Calculated properties

Within PBE+SOC, VTa₃S₁₀ in Pmm2, No. 25 is found to have a DOS near EF (about ±0.4 eV) of 0.466 states/eV per atom. Within DFT-PBEsol, WCo2Ni2Si7 in R3m (+0.5% biaxial strain in the (0001) plane) is found to have a DOS near EF (about ±0.4 eV) of 0.340 states/eV per atom, an E(ε) − E(0) of 0.714 meV per atom and a mean in-plane normal stress in the tension-positive convention of 1.627 GPa. Within DFT-PBEsol, Cr₄Ti₄CN₇ in Amm2, No. 38 is found to have a DOS near EF (about ±0.4 eV) of 0.462 states/eV per atom and a spin polarization P close to the Fermi level of 17.51 %. Within DFT (LDA), TaZr₃Hf₂N₆ in P3m1, No. 156 (-4.5% biaxial strain in (0001), no Poisson relaxation) is found to have a DOS near EF (about ±0.4 eV) of 0.294 states/eV per atom. MoGeSi in P4mm was studied in DFT-r2SCAN, where its DOS near EF (about ±0.4 eV) equals 0.128 states/eV per atom. Within DFT (LDA), mu-Co₆Nb₇ (ε_biax = -0.75% in the (0001) plane) is found to have a DOS near EF (about ±0.4 eV) of 1.129 states/eV per atom. Within DFT-PBE, SnGeTe₄ in Cmc2₁, No. 36 is found to have a DOS near EF (about ±0.4 eV) of 0.440 states/eV per atom. Within DFT (LDA), MoWNb₂S₈ in P6̄m2, No. 187 (+1% [112̄0] uniaxial strain) (remark: doubtful) is found to have a DOS near EF (about ±0.4 eV) of 0.362 states/eV per atom. Within MS2, FeSrCO₂ in P4/mmm, No. 123 (collinear AFM, moments changing sign from one (100) plane to the next) is found to have a DOS near EF (about ±0.4 eV) of 0.335 states/eV per atom and a maximum atom-resolved spin moment of 2.166 Bohr magnetons. Within DFT-PBE, Si6CGe5 in P3m1 (+1.6% biaxial strain in the (0001) plane, other dimensions held) is found to have a DOS near EF (about ±0.4 eV) of 0.080 states/eV per atom and a mean in-plane normal stress in the tension-positive convention of 2.953 GPa. ReHfS₂Te₂ in Imm2, No. 44 (ε_biax = +2% in the (001) plane) was studied in DFT-PBEsol, where its DOS near EF (about ±0.4 eV) equals 0.494 states/eV per atom. Within DFT-PBEsol, HfTi3Si8 in C222 is found to have a DOS near EF (about ±0.4 eV) of 0.337 states/eV per atom. Within DFT-PBEsol, Ti₃C₂Ge MAX phase is found to have a DOS near EF (about ±0.4 eV) of 0.308 states/eV per atom. Within PBE+D3(BJ), Sn₂La in Cmce, No. 64 is found to have a DOS near EF (about ±0.4 eV) of 0.644 states/eV per atom. Within LDA (VWN), monoclinic Nb₆C₅ (ε_biax = +2.4% in the (001) plane) is found to have a DOS near EF (about ±0.4 eV) of 0.357 states/eV per atom. TaWMo2S8 in Imm2 (+1.2% biaxial strain in the (010) plane) was studied in optB88-vdW, where its DOS near EF (about ±0.4 eV) equals 0.208 states/eV per atom. Within DFT-PBEsol, AgAlTe2 in Pm (+3% uniaxial strain along [100], other dimensions held) (remark: doubtful: the average over energy may be far from the value at the Fermi level itself, and can even change the other way) is found to have a DOS near EF (about ±0.4 eV) of 0.479 states/eV per atom. NbTiHf₂N₄ in P2/m, No. 10 was studied in TPSS, where its DOS near EF (about ±0.4 eV) equals 0.365 states/eV per atom. Within r2SCAN+D3(BJ), ReMo₃S₈ in Pmm2, No. 25 (ε_biax = -2% in the (010) plane) is found to have a DOS near EF (about ±0.4 eV) of 0.223 states/eV per atom, an E(ε) − E(0) of 11.18 meV per atom and a mean in-plane normal stress in the tension-positive convention of -5.087 GPa. Within DFT (LDA), PtCo2NiSi8 in C2/m is found to have a DOS near EF (about ±0.4 eV) of 0.209 states/eV per atom. Co₂Rh in P6̄m2, No. 187 was studied in DFT-PBE, where its DOS near EF (about ±0.4 eV) equals 1.128 states/eV per atom, its spin polarization P close to the Fermi level equals -30.33 % and its maximum atom-resolved spin moment equals 1.932 Bohr magnetons. simple cubic Ge in Pm3̄m, No. 221 was studied in DFT-PBEsol, where its DOS near EF (about ±0.4 eV) equals 0.463 states/eV per atom and its maximum zone-centre vibrational frequency of the computational cell equals 150.8 1/cm. Pt₄GeSi₃ in Cmc2₁, No. 36 (ε_biax = -1% in the (001) plane) was studied in DFT-r2SCAN, where its DOS near EF (about ±0.4 eV) equals 0.238 states/eV per atom, its E(ε) − E(0) equals 2.785 meV per atom and its mean in-plane normal stress in the tension-positive convention equals -2.812 GPa. ZrTiPb2 in Pmma was studied in DFT (LDA), where its DOS near EF (about ±0.4 eV) equals 0.683 states/eV per atom.